First-principles data

DFT (PBEsol) run on CoPtNi6Si8 (Pm), at 10 GPa finished: largest Pt–ligand distance in the first coordination shell = 2.717 Å, ΔV/V0 = -4.656 %
DFT (PBEsol) run on orthorhombic NiPdPtFe (Pmmm, #47), +2% strain applied along the [010] axis finished: largest Pt–ligand distance in the first coordination shell = 2.708 Å, mean transverse strain ε_trans = -0.709 %